Calculated properties

At the PBE+D3(BJ) level, HfPt₂Te₆ (C2/m) shows a lowest optical phonon frequency at Γ (imaginary shown as negative) of -43.16 cm^-1.

At the optB88-vdW level, VZrS₂Te₂ (P-6m2) shows an average DOS within approximately ±0.2 eV of the Fermi level of 0.900 states/eV per atom, a spin polarisation in the vicinity of the Fermi level of -26.86 % and a largest single-site spin moment (m_max) of 0.828 μ_B.

According to PET-OMat-S (machine-learned potential), CuGaO₂ (Pna2₁) ((100) in-plane biaxial strain of -1.5%) has a lowest optical phonon frequency at Γ (imaginary shown as negative) of 56.73 cm^-1.

According to HSEsol, K₄CrPtF₁₂ (R-3m) has a total magnetic moment per atom of 0.1 μB/atom.